With HSE06+D3(BJ), we obtain for S_O near the a-HfO2/monolayer WS2 interface (6.0 Å deep in the a-HfO2 layer measured from interface 1, bonded to 3 Hf) (remark: one site in one model; this method missed its lab check) a (+2/0) charge transition level above the VBM of monolayer WS2 of 0.60 eV, an EC − ε(+2/0) for monolayer WS2 of 1.47 eV, a (+2/0) charge transition level above the VBM of amorphous HfO2 of 1.90 eV and a conduction band minimum of amorphous HfO2 minus the (+2/0) charge transition level of 3.66 eV.